Calculated properties

compound & space group & functional & result \\
\hline
TlBS$_2$ & R-3m & r²SCAN & κ$_L$ along the highest-κ direction at room temperature (r2SCAN, BTE) 1.10 W m⁻¹ K⁻¹ \\
BaY$_2$O$_4$ & Pnma & r2SCAN+rVV10 & volume 15 Å^3/atom \\
La$_2$ZrO$_5$ & Pnma & r²SCAN & calculated density 5.95 g/cm³; energy above the lowest-energy combination of other phases 20 meV atom⁻¹; cohesive energy E$_c$ 7.21 eV per atom \\
GaTi$_8$N$_4$(130) & I4/m & r²SCAN & γ$_{surf}$ 2.2 J m⁻² \\
IrO$_{6}$Sr$_{2}$Zn & I4/m, No. 87 & r2SCAN with the gap of HSE06, with independent particles & imaginary refractive index k of the film at 248 nm 0.43; Re(ñ) of the film at 248 nm 1.78 \\
LaAg6Ga2 & P4/mmm & r²SCAN & bulk modulus K 89 GPa \\
Na$_2$Zr(OH)$_6$ & R3 & r2SCAN+rVV10 & lowest optical phonon frequency at Γ 125 cm⁻¹; highest Γ-point phonon frequency including LO–TO splitting 3756 cm⁻¹; out-of-plane static dielectric constant 6.75 \\
PtTi3N2 & P63/mmc & r²SCAN & second-highest principal plasma energy divided by the highest 1; flat-surface absorptance averaged over the solar spectrum 37 %; T$_{vis}$ (daylight, 10 nm thick film) 25 %; −Re(ε)/Im(ε) at a wavelength of 633 nm 0.35; reflectivity R(λ = 633 nm) 59 %; difference in reflectivity between polarization directions at a wavelength of 633 nm 6 points \\
Zr$_3$TiSn$_4$O$_{12}$(100) & Pm & r²SCAN & γ$_{surf}$ 0.7 J m⁻² \\
Lu$_2$MoO$_6$ & C2/c & r²SCAN & lattice thermal conductivity κ$_a$ at room temperature from r2SCAN BTE calculations 2.46 W m⁻¹ K⁻¹; r2SCAN lattice thermal conductivity κ$_L$ in the b direction at room temperature from the phonon Boltzmann equation 2.22 W m⁻¹ K⁻¹; r2SCAN BTE lattice thermal conductivity along c at room temperature 3.11 W m⁻¹ K⁻¹; Λ$_{50}$ at room temperature (phonon BTE, r2SCAN) 22.3 nm; isotopically pure average lattice thermal conductivity at room temperature (r2SCAN, BTE) 2.65 W m⁻¹ K⁻¹; four-phonon contribution to the total scattering rate of heat-carrying phonons at room temperature (BTE, r2SCAN) 5.8 % \\
Nb$_3$Se$_2$S$_4$ & C2/m & r2SCAN+rVV10 & magnetic moment per atom 0.0 μB/atom \\
Cu$_2$BeSiTe$_4$ & I-42m & r2SCAN+rVV10 & bulk modulus K 62 GPa \\